DFT results

Hf₄TaSSe₉ [P1, triclinic], neutral Ta_Hf center (site 3 of 4), 30-atom supercell, elemental reference states; DFT (LDA) (remark: doubtful: it includes the strain energy of another functional's geometry); formation energy: 1.93 eV
AgAl₅ [P4/mmm, tetragonal], neutral Hᵢ center, 24-site supercell, μ_Al at the Al-rich limit; PET-OMAD-S (machine-learned potential); formation energy: 0.69 eV
SrCo₂Ga₃ [Cmcm, orthorhombic], neutral V_Sr center, 24-atom supercell, elemental reference states; DFT (r2SCAN); formation energy: 1.95 eV
MoO3 [Pnna], neutral Mo vacancy, 32-atom cell, O-rich; hybrid DFT (HSE06) (remark: doubtful: it includes the strain energy of another functional's geometry); formation energy: 3.98 eV